First-principles data

Task: estimate the RPBE ΔSCF on r2SCAN+rVV10 geometries result for an O atom (in C4O4W; bonded to C, and to 3 Ta of the surface; one of 3 alike) of the adsorbed product of the step W(CO)5* → W(CO)4* + CO* (earlier: W(CO)6 dissociates at its bond to CO) on clean Ta(110) (coverage 0.81 per nm²) (remark: its lab check passed, but had no case like this; the product may have lower forms).
Answer: O 1s binding energy (referenced to the Fermi level, calibrated to one measured line) 532.10 eV

Task: estimate the r2SCAN result for an O vacancy near the interface of amorphous Al2O3 on β-Ga2O3(-201) (5.0 Å into the amorphous Al2O3 from interface 1, total charge +2, reaction: H in the O vacancy + H on a nearby anion → the vacancy + H2) (remark: one path at one site in one model; only H's modes are counted; not checked against measurements).
Answer: ZPE correction to the forward barrier (H) -0.099 eV, ZPE correction to Ea,fwd with D in place of H -0.070 eV, ZPE correction to the reverse activation energy (H) 0.030 eV, zero-point correction to the reverse barrier with deuterium 0.021 eV, zero-point energy correction to the reaction energy, with hydrogen -0.129 eV and ΔE_ZPE (reaction, D) -0.091 eV